First-principles data

| formula | space group | method | remark | highest zone-center phonon [cm-1] |
|---|---|---|---|---|
| Mo4S3Se4Te | Cm, #8 | PET-OMAD-S+D3(BJ) (machine-learned potential) | without LO-TO splitting | 432 |